the gas-phase ligand-exchange reaction ReCl5 + BH3 → ReHCl4 + BH2Cl was studied in ωB97X-D3(BJ), where its distance between the Re and Cl atoms of the reacting bond in the first reactant equals 2.29 Å, its BO_Mayer(Re–Cl) of the reacting bond in reactant 1 equals 1.04, its Re partial charge in the first reactant (Hirshfeld scheme) equals 0.46 e, its R_B–H (reacting bond in reactant 2) equals 1.20 Å, its Mayer bond order (MBO) of the reactive B–H bond in the second reactant equals 0.98 and its B Hirshfeld charge (reactant 2) equals 0.18 e.